First-principles data

compound	system	method	ionization energy [eV]
Cu2TeCl6	2D sheet	HSE06	6.9